Within r²SCAN, CoAlGe (Pnma, no. 62) is found to have an atomic volume of 14.2 A^3/atom.
TiIn3C3 (P63/mmc) (on the lattice of ScIn3C3) was studied in GGA-PBEsol, where its transverse acoustic velocity v_T in polycrystalline form equals 2.180 km/s and its Debye characteristic temperature from elastic data equals 295.4 K.